DFT results

Calculations on the reaction Si-C + H2 → Si-H + H-C of one molecule with one Si-C bond in H-free a-SiO_xC_y with 9 at.% C (cell composition Si₄₂C₁₀O₆₄) (at one 1.89 Å bond picked as typical, with the attacked Si bonded to 3 O and 1 C, and the leaving C to 4 Si at angles of 107°, 114° and 117° to the bond, at the transition state) with r2SCAN+rVV10 (remark: the glass is a bond-switching model; other bonds change too) yield an imaginary-mode wavenumber with the rest of the host held rigid of 1083 cm⁻¹, a leaving-group distance d(Si–C_lg) at the attacked Si of 2.34 Å, a d(Si–H) between the attacked atom and the attacking atom from the molecule of 1.65 Å, a H(attacking)–H(transferred) distance of 1.07 Å and an interatomic distance between the departing C and the migrating H of 1.33 Å.

Calculations on the reaction Ti(NH2)CpCl2* → Ti(HCl)Cp(NH)Cl* on N/Ti-terminated TiN(100) with optB88-vdW//rev-vdW-DF2 (remark: the same calculation in rev-vdW-DF2 missed its lab check; no saddle, and the path may rise further; the top lies below the separated reactants or products) yield an energy of the highest point on the proposed path relative to the adsorbed reactant of 2.37 eV.

Calculations on the reaction O-[C5H13O2Si]* + Hf(NMe2)4 → O-Hf(NMe2)3* + [C5H13O2Si]NMe2 (Hf(NMe2)4 = tetrakis(dimethylamido)hafnium) at a full inhibitor layer of trimethoxy(propyl)silane (bound by Si(nPr)(OMe)3 + H* → SiC5H13O2* + CH4O; 1.6 per nm²) on amorphous Ta2O5 with 4.7 OH per nm² (1.27 nm² cell) with HSE06-D3(BJ)//r2SCAN+rVV10 (remark: not checked against measurements; an unconfirmed saddle; one patch of a glass that a learned potential made; the slab has a lower form) yield a TS energy relative to separated reactants of 1.03 eV and a barrier height measured from the adsorbed state of 2.02 eV.

With ωB97M-V//ωB97X-D3(BJ), we obtain for gaseous RhFCl (name: chlorofluororhodium) an anion relaxation energy (E_relaxed − E_neutral geometry) of -0.17 eV.

Calculations on H at an interstitial site (Hᵢ) in zinc blende indium(III) arsenide (F-43m) (net charge +1 per defect, number density 1 x 10^20/cm^3, scattering by free charge carriers excluded) with PBEsol (partly with r2SCAN force constants) + T-matrix and Boltzmann transport (remark: the same calculation in r2SCAN missed its lab check on dopants that give free carriers; the defect's scattering is probably a little low; the host's gap nearly or wholly closes in this functional; rough, as an atom is too loosely held to be harmonic) yield a drop in κ_lat at T = 300 K of 51 % and an excess thermal resistivity at 300 K of 49 m K/kW.

With DFT (r2SCAN), we obtain for F_O in low-density a-InGaZnO₄ (5.53 g/cm³) (charge -1, as a fluoride ion, with two electrons trapped near it, with F bonded to Ga at 1.89 Å, Zn at 2.08 Å) (remark: a learned potential made the glass) a highest local vibrational mode frequency of the defect (harmonic, frozen host) of 440 cm⁻¹ and a q_Bader of that F of -0.81 e.

With ωB97X-D3(BJ), we obtain for the transition structure for gas-phase silyl-group transfer between NbBr₅ and SiH₄ to form Nb(SiH₃)Br₄ and HBr (via the spin-singlet route) an imaginary-mode wavenumber (magnitude) of 77 cm⁻¹ and a q_Hirshfeld (first reactant fragment) of 0.02 e.

Calculations on the gas-phase ion-pair formation e⁻ + GeHF2Cl → GeF2Cl⁺ + H⁻ + e⁻ with B2GP-PLYP-D3(BJ)//ωB97X-D3(BJ) (remark: not checked against measurements) yield a thermodynamic threshold energy at 0 K of 12.33 eV.

Calculations on SrSnO₃ perovskite (epitaxial (111) film, -2% in-plane biaxial strain, P21/c symmetry, axes a_pc ≤ b_pc ≤ c_pc) with PBEsol on r2SCAN+rVV10 geometries (remark: not checked against measurements) yield a mean Z*_aa(Sr) of 2.50 e, a mean Sr BEC along b of 2.54 e, an average dynamical effective charge of strontium in the c direction of 2.54 e, a mean Z*_aa(Sn) of 4.27 e, a mean Sn BEC along b of 4.26 e and an average dynamical effective charge of tin in the c direction of 4.26 e.

With r2SCAN+rVV10, we obtain for the reaction HfCl4 → HfCl3* + Cl* at a full inhibitor layer of butanoic acid (bound by nPrCOOH → C4H7O* + O* + ½ H2; 4.0 per nm²) on bare W(110) (1.48 nm² cell) (remark: not checked against measurements; a lower path may exist; from a constrained structure, not a true saddle; the inhibitors move aside, over an unknown barrier; the top may be a constrained point on the way into the layer) a TS energy relative to separated reactants of -0.65 eV and a shift of the transition-state energy by the inhibitor, inhibited less uninhibited surface, each at its best site of 2.37 eV.

Calculations on P42/nmc-phase Hf₀.₅Zr₀.₅O₂ with 6.25% Ge cation substitution and uncompensated vacancies on 1.56% of the O sites (unstressed, disorder represented by a single Hf₁₅Zr₁₅Ge₂O₆₃ quasirandom cell) with hybrid DFT (HSE06) (remark: the same calculation in r2SCAN+rVV10 missed its lab check; the tetragonal cell is distorted, and is tetragonal only on average; functionals disagree widely) yield a one third of the trace of the static dielectric tensor at fixed strain of 27.3, a lowest principal clamped static permittivity ε^S of 19.6, a middle principal static relative permittivity at fixed strain of 31.0 and a highest principal component of the static clamped-strain permittivity of 31.2.

With RPBE//rev-vdW-DF2, we obtain for the reaction Al(CH3)3Cl* + TiCpCl2* → Ti(CH3)CpCl2* + Al(CH3)2Cl* on Al-terminated γ-TiAl(110) (remark: this method puts whole depositions too far uphill; may include the slab's own magnetism) a reaction energy E_rxn, non-interacting separate adsorbates of 0.59 eV.